scalar-relativistic MP2 predicts that an isolated pair of neutral He and W atoms (lowest electronic state found, relative to the separate atoms) (remark: not checked against measurements; lacks spin-orbit coupling, which matters here) has an interatomic potential at 0.6 Å of 140.8 eV, an interatomic potential at 0.7 Å of 83.36 eV, an interatomic potential at 0.8 Å of 51.38 eV, an interatomic potential at 0.9 Å of 32.47 eV, an interatomic potential at 1 Å of 20.73 eV and an interatomic potential at 1.1 Å of 13.17 eV. TASK on r2SCAN+rVV10 geometries gives a polar Pca2_1 Hf0.5Zr0.5O2(111) slab between the (0001) faces of two ruthenium electrodes shorted together (6 cation planes thick, ordered alloy, hcp Ru strained to fit the film, abrupt single-domain model, polarization counted from cubic fluorite, with W in place of all the outermost cations and 1 O added for each outermost cation at its top interface, polarized toward the top interface) (remark: the same calculation in HSE06 missed its lab check; the film became distorted at an interface) an electron Schottky barrier height with polarization pointing away from the interface of 2.14 eV, an electron barrier height for polarization directed toward the interface of 1.73 eV, a p-type Schottky barrier with polarisation pointing away from the interface of 3.25 eV and a Schottky barrier for holes ΦBp (P toward the contact) of 3.66 eV. r2SCAN on r2SCAN+rVV10 geometries predicts that a Mo atom (in C5MoO5; bonded to 5 C, and to 2 Si and Co of the surface) of reacted Mo(CO)6 (split into C5MoO5 (on Co and Si) and CO (on Co)) on bare CoSi2(111), ending in a Si-Co-Si trilayer (coverage 0.91 per nm²) (remark: other products may be lower) has a net Bader charge of the molybdenum atom in the ground state of 1.29 e, a QTAIM charge of Mo in the presence of the core hole, including the hole's charge of 0.97 e and a Bader electron gain ΔN of the adsorbate in response to core ionization (overestimates the transferred charge) of 0.80. optB88-vdW//rev-vdW-DF2 gives the reaction HCl* → Cl* + H* on Si-terminated tetragonal MoSi2(112) precovered with 4.8 Si per nm² (A = 1.24 nm²) (remark: the same calculation in rev-vdW-DF2 missed its lab check on clean surfaces' barriers) a reaction barrier measured from the adsorbed reactant of 0.13 eV, a transition-state level on the energy profile, with the gas-phase reactant as zero of -0.25 eV and a ΔEa,app (covered − clean), with gas-phase reference states of -0.20 eV. LDA predicts that polar orthorhombic (space group No. 29) ZrO2 co-substituted with Al (3.12% of cation sites) and Ga (3.12% of cation sites) plus compensating O-site vacancies (1.56% of O sites) (zero pressure, single Zr30AlGaO63 SQS realization, uniform (no nucleation or domain walls) switching via Pbcm with through-plane O displacement past the cations) (remark: not checked against measurements) has a polarization switching barrier of 119.4 meV per formula unit, an energy of the polarization-reversed state with respect to the starting state, for a fixed dopant arrangement of 9.6 meV per formula unit and a spontaneous polarisation along c, taken as half the switched charge of 71.3 μC/cm². r2SCAN+rVV10//rev-vdW-DF2 predicts that the reaction AlHI* → AlI* + H* on Al/Sc-terminated Al3Sc(111) (remark: this method puts whole depositions too far uphill) has a reaction energy at infinite separation of the adsorbed species of -0.29 eV. r2SCAN+rVV10 gives the reaction Si-O + HCl → Si-Cl + H-O of one molecule with one Si-O bond in hybrid organosilica glass (SiCOH) with CH2 substituted for one in four bridging oxygens (simulation cell Si32C16O48H32) (in the transition state, for a 1.62 Å bond chosen as representative, where the Si under attack is bound to 3 O and 1 C and the departing O to 2 Si at 142° to the bond) (remark: the glass is a bond-switching model; the highest of 2 saddles; the attacked bond doesn't fully break; a higher saddle may lie on the way) a distance of the departing oxygen atom from the attacked silicon atom of 1.75 Å, a d(Si–Cl) between the attacked atom and the Cl from the molecule of 2.66 Å, a distance between the attacking molecule's chlorine and the transferring hydrogen of 3.78 Å and a leaving O–transferred H separation of 1.01 Å. rev-vdW-DF2//r2SCAN+rVV10 predicts that the reaction Hf(NEtMe)4 → HfC12H32N4(H)* (in which the surface's O-H bond parts, with what it took from the surface in brackets; Hf(NEtMe)4 = tetrakis(ethylmethylamido)hafnium) at a full inhibitor layer of aniline (bound by aniline + OH* → C6H6N* + H2O; 4.2 per nm²) on amorphous HfO2 with 6.7 OH per nm² (1.19 nm² cell) (remark: not checked against measurements; a surface atom is drawn up, over an unknown barrier; an unconfirmed saddle; one patch of a glass that a learned potential made) has an apparent activation energy relative to the separated reactants of 1.30 eV and an inhibitor-induced shift in transition-state energy (inhibited minus uninhibited surface, each at its best site) of 2.53 eV. detailed balance with unit sticking on optB88-vdW//rev-vdW-DF2 predicts that cyclo[CH(SiCl3)CHCHCHCH](ads) on RhSi(011) (Si-terminated, MnP prototype, b < a < c) (remark: the same calculation in rev-vdW-DF2 missed its lab check on binding energies) has a log10 of the rate constant for desorption in s⁻¹ at 200 °C of 1.3, a log10 of the rate constant for desorption in s⁻¹ at 300 °C of 4.4 and a log10 of the rate constant for desorption in s⁻¹ at 400 °C of 6.6. r2SCAN gives an O atom (bonded to 1 In and 2 Ga; 3.08 Å from the defect) at an O vacancy (charge 0; the missing O was bonded to 1 Ga and 2 Zn; nearest metals Ga at 1.5 Å, Zn at 1.7 Å, Zn at 2.8 Å, In at 3.1 Å and Ga at 3.6 Å) in reduced-density amorphous InGaZnO4 (ρ = 4.75 g cm⁻³) (remark: not checked against measurements; a learned potential made the glass; with the core hole its sign may differ) an O 1s XPS binding energy shift (initial-state approximation) referenced to the mean of all O sites in the defect-free film of -0.06 eV and an initial-state oxygen 1s core-electron binding energy minus that of the same atom without the defect of -0.19 eV. CCSD(T)//PBE0-D3(BJ) predicts that the gas-phase reaction Ti(NMe2)(OH)3 → Ti(OH)3 + NMe2 (remark: not checked against measurements) has a bond dissociation energy at 298 K (as an enthalpy) of 306.4 kJ mol⁻¹. LDA gives tetragonal (P42/nmc) Hf0.5Zr0.5O2 with Zn on 3.12% of the cation sites and compensating vacancies on 1.56% of the O sites (stress-free, one quasi-random Zr16Hf15ZnO63 cell) (remark: not checked against measurements) a smallest of the three pseudocubic lattice parameters of 5.020 Å, an intermediate pseudocubic lattice parameter of 5.021 Å and a pseudocubic long-axis length of 5.099 Å. r2SCAN-D4//ωB97X-D3(BJ) predicts that the gas-phase dissociative ionization e⁻ + C4F10 → CF3CFCF2CF3⁺ (rearranged) + F + 2 e⁻ (parent molecule: decafluorobutane) has a thermodynamic energy threshold E_thr at 0 K of 14.24 eV. r2SCAN predicts that N occupying the oxygen site in a-Ga2O3 (O site, originally CN = 3 with r(O–Ga) = 1.86, 1.86, 1.91 Å) (remark: a learned potential made the glass; not checked against measurements, and a related check on crystals missed; a single hole may be bound too weakly; one site in one model; includes a lasting rearrangement of the glass) has an effective correlation energy U of -1.02 eV. PBEsol on r2SCAN+rVV10 geometries predicts that a rutile TiO2/SiO2 (001) superlattice (1 and 3 cation planes in turn, stress-free, space group Cmmm, the ideal rutile cell's axes a ≤ b) (remark: not checked against measurements) has an average Born effective charge of O along the a axis of -2.18 e, a mean Born charge of oxygen in the b direction of -2.18 e and a mean Born effective charge Z*cc of O of -2.43 e. r2SCAN predicts that monoclinic (P21/c) HfO2 where Al and Si occupy 12.5% and 6.25% of the cation sites and compensating vacancies occupy 3.12% of the O sites (fully relaxed Hf26Al4Si2O62 supercell, one special quasi-random structure) (remark: not checked against measurements) has a smallest of the three pseudocubic lattice parameters of 5.067 Å, an intermediate pseudocubic lattice parameter of 5.081 Å and a pseudocubic long-axis length of 5.313 Å. r2SCAN+rVV10 predicts that BiMe3 adsorbed on hydroxylated α-Al2O3(0001), with 15.3 bridging OH per nm² (undissociated, 0.73 molecules/nm²) (remark: not checked against measurements) has an energy of adsorption, negative when adsorption is favorable of -0.51 eV. transition-state theory on optB88-vdW//r2SCAN+rVV10 gives the reaction Mo(NMe2)4 → C8H23MoN4* + H* (by C-H scission; Mo(NMe2)4 = tetrakis(dimethylamido)molybdenum) on bare Pt(111) surface (1.07 nm² supercell, gas pressure 10 Pa) (remark: r2SCAN+rVV10 missed its lab check on sticking probabilities; its electronic state is in doubt; with estimated vibrations) a log10 of the reactive uptake coefficient at 250 °C of 0.0. ωB97M-V//r2SCAN+rVV10 predicts that Hf(OMe)4 adsorbed on amorphous SiO2 with 2.1 OSiMe3 and 2.1 OH per nm² (coverage 0.69 per nm², reacted: HfC4H13O4 (with H from the surface, on O)) (remark: not checked against measurements; one small patch, and a learned potential made the glass; counts from the monomer, though the vapour can be largely dimers; the surface is metastable, as it has a lower form; other products may be lower) has a ΔE_ads, reactive, from the gas phase (exothermic < 0) of -1.70 eV. HSE06 predicts that substitutional Cu (Cu_{C}) in C [Fd-3m] (most stable geometry for each charge state) has a (-1/-2) charge transition level above the VBM at -1.5% hydrostatic volume change of 4.060 eV, a (-1/-2) charge transition level above the VBM at +1.5% hydrostatic volume change of 4.015 eV, a (-1/-2) transition level above the valence band maximum under -2% biaxial (001) in-plane strain, for the lowest-energy orientation of 4.054 eV, a (-1/-2) transition level above the valence band maximum under +2% biaxial (001) in-plane strain, for the lowest-energy orientation of 3.640 eV, a CTL (-1/-2) from the valence band edge at -1% strain, [110] uniaxial loading, most favourable orientation of 3.970 eV and a CTL (-1/-2) from the valence band edge at +1% strain, [110] uniaxial loading, most favourable orientation of 4.012 eV. r2SCAN on HSE06 geometries gives interstitial F paired with an O dopant on a N site (F_{i}–O_{N}) in hexagonal GaN (charge +1, spin 1/2, about C1 symmetry, nucleus: O with 4 Ga at 1.94 to 2.14 Å, part of the defect, 3.91 Å from the atom with the most spin) (remark: this charge is never the stable one; in a test radical the isotropic part was over 25% off the all-electron value) an a_iso(¹⁷O) of 0.32 MHz and an anisotropic ¹⁷O hyperfine coupling constant b (A∥ = a + 2b) of -0.40 MHz. HSE06 predicts that B on Mg's site in MgO [Fm-3m] (in its lowest form at each charge) (remark: not checked against measurements) has a ΔV_rel (q = -1, EF = EV) of 10.9 Å3, an Ω_rel for q = -1 with EF at the conduction-band minimum of 0.5 Å3, a (dE_f/dε_∥)_min over orientations, (001) biaxial strain, tension positive, q = -1, EF = E_VBM of -255 meV/%, a largest (most positive) strain derivative of the formation energy among defect orientations, (001) biaxial tension, charge state -1, Fermi level at the valence band maximum of -103 meV/%, a strain derivative of the defect formation energy for uniaxial stress along [110] (tensile strain positive), charge state -1, EF at the VBM, minimum over defect orientations of -122 meV/% and an upper limit over orientations of the formation energy vs. tensile strain slope, uniaxial stress along [110], charge -1, Fermi energy at the valence band edge of -49 meV/%. r2SCAN molecular dynamics predicts that a recoiling Al atom in AlN [P63mc] (wurtzite structure, bonded to 4 N, 192-atom cell at 0 K, kicked along [0.91 -0.22 -0.69 -1], 48° from pointing at a bonded neighbour, on a line that passes 0.9 Å from the N atom 4.3 Å ahead, one trajectory after a recoil of 42.8 eV) has an E_pot(t = 35.96 fs) − E_pot(perfect crystal) of 23.41 eV, an E_pot(t = 55.82 fs) − E_pot(perfect crystal) of 30.04 eV, an E_pot(t = 81.74 fs) − E_pot(perfect crystal) of 28.72 eV, an E_pot(t = 121.57 fs) − E_pot(perfect crystal) of 26.58 eV, an E_pot(t = 182.83 fs) − E_pot(perfect crystal) of 24.20 eV and an E_pot(t = 270.62 fs) − E_pot(perfect crystal) of 20.44 eV. PBEsol + Landauer transport predicts that F interstitial at the asymmetric Σ75 (3 -4 0)/(2 -11 10) grain boundary in fcc Cu (misorientation 52.2°) (site no. 57 of 62 in order of increasing energy from a machine-learning potential, 1.04 solutes per nm²) (remark: the same calculation in r2SCAN missed its lab check on pure metals' clean boundaries; it moved off that site as it relaxed) has a segregation-induced change in GB specific resistance of 0.057 fΩ m², an area-specific resistance of 0.252 fΩ m², a mean electron reflectivity of 22.7 % and a ballistic Landauer conductance per unit area of 0.9032 ×10¹⁵ S/m².